DFT results

- monoclinic zirconia, complex formed by oxygen-site chlorine and zirconium-site calcium, charge 0, spin 1/2, on the O site with 3 Zr at a mean 2.09 Å, about C1 symmetry, nucleus: Zr with 7 O at 2.07 to 2.29 Å and 1 Cl at 2.87 Å, 2.13 Å from the atom with the most spin: DD-PBE0 on HSE06 geometries (remark: this charge is never the stable one; the isotropic part is numerically unsure by about 3 MHz; the isotropic part lacks core polarization) ⁹¹Zr isotropic hyperfine coupling constant 7.03 MHz